With RS-DDH, we obtain for Ti2Mg2SrO7 [No. 44] (uniaxial [100] strain of -2%) a computed smallest direct gap of 5.222 eV.
With SOGGA, we obtain for TaV2MoC4 [No. 25] a formation energy of -0.39 eV/atom.
With DFT-PBEsol, we obtain for GaIn4As3Sb2 [No. 160] (ε_biax = +1% in the (11-20) plane) (remark: without LO-TO splitting) a highest zone-center phonon of 213 cm-1.
Calculations on AlAgSiSe4 [No. 82] with PET-OMat-S (machine-learned potential) yield a lowest optical phonon at the zone centre (negative if imaginary) of 45.26 cm⁻¹.
Calculations on MgCdZnTeSe2 [C2] with hybrid DFT (HSE06) yield a formation energy of -0.91 eV/atom.
Calculations on CaAu2Sn2 [P21/m] (on the lattice of BaAu2Sn2) with DFT-PBEsol yield a computed band gap of 0.00 eV.
Calculations on RuTiNbC [No. 187] with SCAN+rVV10 yield a density of states within about 0.2 eV of the Fermi level of 0.541 states/eV per atom.
With hybrid DFT (HSE06), we obtain for In2Ga2AsSbP2 [Pm] (at 1 GPa) a computed smallest direct gap of 0.720 eV.
With hybrid DFT (HSE06), we obtain for AgTbTe2 [No. 113] (external pressure of 1.5 GPa) a magnetic moment of 0.00 μB/atom.
With optB88-vdW, we obtain for Al3TaTi2 [No. 65] a lowest optical phonon at the zone centre (negative if imaginary) of 180.2 cm⁻¹.
With hybrid DFT (HSE06), we obtain for Al3CuNiRh [No. 38] a volume of 13.1 Å³/atom.
With DFT-PBEsol, we obtain for CrCdAlF6 [P312] (remark: doubtful: it relaxed to a cell whose proportions differ from the given one's by over 8%) a formation energy of -2.11 eV/atom.